compound, system, functional, remark, per-cell infrared absorption intensity summed over x and y in the surface plane [km/mol]
α-cristobalite SiO2(101) surface with 4.9 single silanol groups per nm², "band of the Hf-Cl stretch of Cl bonded to Hf (the higher in wavenumber of 2 such; one mode per cell) at the reacting site after the step O-HfCl3* + MeOH → O-HfCl2(OMe)* + HCl (earlier: HfCl4 binds at O-H and loses Cl as HCl), simulation cell of 1.6 nm²", PBEsol, "not checked against measurements; the product may have lower forms; less sure, as it couples to atoms that were held; rough, from few k-points", 34